DFT results

Crystal	Space group	Method	Formation energy from the elements [eV per atom]
strontium copper antimonide (SrCuSb)	F-43m, no. 216	PET-OMat-S (machine-learned potential)	-0.53